First-principles data

PBE0 run on m-hafnium(IV) oxide, oxygen-site nitrogen complexed with hafnium-site lutetium (remark: the host may rearrange around Lu_Hf–N_O(+1)) finished: (2-/+) defect level above the top of the valence band = 2.44 eV